First-principles data

Within harmonic transition-state theory on optB88-vdW//rev-vdW-DF2, the reaction COH* → CO* + H* on Si-terminated C49-TiSi2(021) (axes a < c < b) (remark: the same calculation in rev-vdW-DF2 missed its lab check on barriers) is found to have a log10 kf(200 °C) in s⁻¹ of 7.0, a log10 kf(300 °C) in s⁻¹ of 7.9, a log10 kf(400 °C) in s⁻¹ of 8.6 and a log10 of the backward rate constant in site⁻¹ s⁻¹ at 300 °C and unit coverages of 0.5.
Within LDA on r2SCAN+rVV10 geometries, an unsupported 5-cation-layer HfO2 (211) slab cleaved from the antipolar Pbca phase (indexed with a = 10.0 Å, b = 5.2 Å, c = 5.0 Å, no adsorbates) (remark: not checked against measurements) is found to have a specific surface energy (mean of both faces) of 1.5 J/m², an E_rel (reference: bulk monoclinic P21/c) of 461.1 meV per cation, an E(parent bulk) − E(monoclinic P21/c bulk) of 28.9 meV per cation and a size of the vacuum-level shift from one face to the other of 0.00 eV.
Within r2SCAN+rVV10, the reaction benzaldehyde → C7H5O* + H* (by C-H scission) on clean (0001) surface of ruthenium (slab cell with a surface area of 1.01 nm²) (remark: this method missed its lab check on barriers) is found to have an activation energy from the adsorbed state of 0.44 eV and a transition-state energy relative to the separated reactants of -3.41 eV.
A hydroxyl's O at interstitial H (charge -1; with two electrons trapped on metals) in amorphous InZnO_x (In/Zn = 1/1) was studied in LAK on r2SCAN geometries (remark: such values missed their lab check; a learned potential made the glass; most sites may ionize in a larger cell; some sites aren't minima in HSE06; most sites include a lasting rearrangement of the glass; most sites are probably less stable than at charge +1), where its absolute value of C_Q(¹⁷O), averaged over 16 sites equals 5.29 MHz, its lower end of the range of ¹⁷O C_Q magnitudes across 16 sites equals 2.93 MHz, its largest absolute ¹⁷O NQCC (C_Q) of 16 oxygen sites equals 6.85 MHz, its 1σ dispersion in the magnitude of C_Q (e²qQ/h) for ¹⁷O over 16 sites equals 1.44 MHz, its average magnitude of C_Q = e²qQ/h for ¹⁷O over the 6 sites with a bonding environment of 2 In and 1 Zn equals 5.05 MHz and its size of the quadrupole coupling C_Q of ¹⁷O (mean over the 5 sites where it's bonded to 3 In) equals 5.77 MHz.
Within LC-ωPBE-D3(BJ)/SMD//B3LYP-D4, Si–Ge bond cleavage in SiH(GeH3)2-GeH3 (a cluster model of SiGe) by HF in aqueous solution (3 extra explicit H2O, [etchant] = 1 M, associative pathway) (remark: this method missed its lab check) is found to have a ΔG(separated reactants → reactant complex) at 25 °C of 27.5 kJ/mol, a free energy of intermediate 1 (adduct) at 25 °C with respect to the separated reactants of 89.9 kJ/mol, a ΔG(TS2, Si–Ge cleavage + H transfer) vs. separated reactants at 25 °C of 122.6 kJ/mol, a Gibbs free energy of the second intermediate (bond cleaved, new group on the central atom) relative to the separated reactants at 25 °C of 115.4 kJ/mol and a product-complex free energy at 25 °C, referenced to the free reactants of -22.2 kJ/mol.
The etch step (*O)3Si(NH2) + H2O(g) → (*O)3Si(OH) + NH3(g) (H2O replacing NH2) on SiO2(101) surface in the α-cristobalite phase with a silanol number of 4.9 OH/nm² (single silanols) (1.63 nm² slab model) was studied in r2SCAN+rVV10 (remark: not checked against measurements), where its energy change on adsorption of the intact reactant (negative if bound) equals -0.76 eV, its ΔE (separated reactants → separated products) equals -0.32 eV, its reaction energy from separated reactants to separated products at the most favorable site found equals -0.41 eV, its energy change on forming the adsorbed products from the separated reactants equals -0.61 eV and its desorption energy E_des of the volatile product equals 0.30 eV.
An O atom (bonded to 2 In and 2 Zn; 2.82 Å from the defect) at an O vacancy (charge 0; the missing O was bonded to 1 In, 1 Ga and 2 Zn; nearest metals In at 1.7 Å, Zn at 1.9 Å, Zn at 2.1 Å, Ga at 2.6 Å and In at 3.3 Å) in non-crystalline InGaZnO4 was studied in r2SCAN meta-GGA (remark: such values missed their lab check; a learned potential made the glass), where its ¹⁷O QCC (C_Q) equals 3.76 MHz and its electric field gradient asymmetry parameter equals 0.19.
Within r2SCAN+rVV10, the fluorinated (111) surface of bixbyite In2O3 with 3.4 bridging F atoms per nm², following adsorption of 0.6 HF per nm² (A = 1.78 nm² per surface cell) is found to have a mean net atomic charge (Bader) of added H with 1 O neighbors of 0.59 e and a mean H-O bond length for added hydrogen bonded to 1 O of 0.967 Å.
Within r2SCAN meta-GGA, vacancy-trapped nitrogen in vanadium metal (V) (Im-3m) (vacancies in thermal equilibrium, N2 partial pressure of 1 bar, neglecting compound formation) (remark: not checked against measurements; run without spin, though r2SCAN would give the crystal moments; a site further from the vacancy may bind it more; beyond the dilute limit, so only a formal value) is found to have a log10 of the equilibrium concentration of dissolved N in atoms per host atom at 100 °C of 3.3, a log10 of the equilibrium concentration of dissolved N in atoms per host atom at 400 °C of 0.1 and a log10 of the equilibrium concentration of dissolved N in atoms per host atom at 800 °C of -1.3.
Within HSE06 (relaxed in HSE06), O interstitial in amorphous In-Ga-Zn-O (In:Ga:Zn = 1:1:2) (at a site where it rests at charge 0 as a peroxide ion, with O bonded to In at 2.17 Å, Zn at 2.25 Å, In at 2.31 Å, and O bonded to Zn at 1.95 Å, In at 2.12 Å) (remark: a learned potential made the glass; not checked against measurements, and a related check on crystals missed; one site in one model) is found to have an Ec − ε(0/-) of 1.05 eV, an Ec − ε(-/2-) of 1.40 eV, an ε(0/2-) − Ev of 1.28 eV, an ε(0/-) − Ev of 1.46 eV and an ε(-/2-) − Ev of 1.11 eV.
brookite SnO2 (no external stress) was studied in DFT-LDA (remark: the same calculation in r2SCAN+rVV10 missed its lab check; the brookite cell's phonons weren't tested), where its energy with the rutile phase taken as zero equals 190.1 meV per formula unit.
the Σ7 (321)[-111] symmetric tilt grain boundary in fcc Au was studied in PBEsol + SOC + Landauer transport (remark: the same calculation in r2SCAN missed its lab check), where its areal resistance equals 0.323 fΩ m², its mean electron reflection probability equals 22.1 % and its ballistic Landauer conductance per unit area equals 0.6831 ×10¹⁵ S/m².